Simulation summary

| crystal | method | remark | result |
|---|---|---|---|
| Ti2O(0001) [P-3m1]/Ge2Sb2Te5(0001) [P-3m1] stack | r2SCAN+rVV10 | this method failed a lab check: work of separation | interface separation energy 1.80 J/m2 |
| I-4 Cu2ZnSnS4(100) on Cmcm Ta3N5(110) | r2SCAN+rVV10 with HSE06 band edges | - | valence band step from Ta3N5 to Cu2ZnSnS4 1.28 eV; conduction band step from Ta3N5 to Cu2ZnSnS4 0.37 eV |
| Ta2C(0001) [P-3m1]/ZnGeAs2(110) [I-42d] stack | r2SCAN+rVV10 | this method failed a lab check: work of separation | interface separation energy 3.24 J/m2 |
| Si0.6875Ge0.21875Sn0.09375/Ge heterojunction, pseudomorphic on Ge(001) | HSE06+SOC | - | conduction band step from Si0.6875Ge0.21875Sn0.09375 to Ge 0.367 eV; valence band step from Ge to Si0.6875Ge0.21875Sn0.09375 -0.350 eV; calculated E_g(Si0.6875Ge0.21875Sn0.09375) 0.699 eV; calculated E_g(Ge) 0.716 eV |
| K3Bi(0001) [P6_3/mmc]/BP(111)B [F-43m] stack | r2SCAN+rVV10 | - | interface separation energy 1.71 J/m2; shortest interatomic distance across the interface 2.64 angstrom; interface dipole Δ -3.69 eV |
| Fddd InOF(011) on R-3m SrZrN2(10-14) | r2SCAN+rVV10 | - | interface separation energy 1.57 J/m2; shortest interatomic distance across the interface 2.17 angstrom; interface dipole Δ 1.68 eV |
| interface between crystalline Nb3ZrN4 and a-Al2O3, with 7 interfacial O atoms per nm² | r2SCAN | a learned potential made the glass | Φ_m,vac (separated metal slab) 5.300 eV |
| TaN(10-11) [P-62m]/SrWO4(001) [I4_1/a] stack | r2SCAN+rVV10 | this method failed a lab check: work of separation | interface separation energy 1.54 J/m2 |
| Cmcm Y3Ge4(001) on Fd-3m Ge(111) | r2SCAN+rVV10 | - | shortest interatomic distance across the interface 2.56 angstrom; interface dipole Δ -1.71 eV |
| interface between V3Si and AlN(000-1) | r2SCAN with HSE06 band edges | this method failed its lab check | barrier height Φ_Bn 2.43 eV; barrier height Φ_Bp 3.18 eV |
| Ta4AlC3(0001) [P6_3/mmc]/Sb2Te(0001) [P-3m1] stack | r2SCAN+rVV10 | - | interface separation energy 1.82 J/m2; shortest interatomic distance across the interface 2.73 angstrom; contact potential across the interface 0.59 eV |
| LaAlO3(10-14) [R-3c] (distorted by relaxation)/NiSi2(110) [Fm-3m] stack | r2SCAN+rVV10 | this method missed its lab check | static ε_zz of the film (z along the normal) 27.2 |
| BeTe(110) [F-43m]/CuAlSe2(110) [I-42d] stack | r2SCAN+rVV10 | - | interface separation work (W_sep) 1.17 J/m2; shortest interatomic distance across the interface 2.20 angstrom; interface dipole Δ -0.08 eV |
| NiSi2 on Si(001), with segregated W | r2SCAN | - | interface energy 0.84 J/m2 |
| amorphous Hf0.9Si0.1O2 on InP | r2SCAN with hybrid band edges | a learned potential made the glass; this method failed its lab check | CBO (Hf0.9Si0.1O2 relative to InP) 2.869 eV; VBO (barrier for holes) 2.281 eV |
| interface between Sr3Ta and a-Al2O3 | r2SCAN | a learned potential made the glass | Φ_m,vac (separated metal slab) 2.550 eV |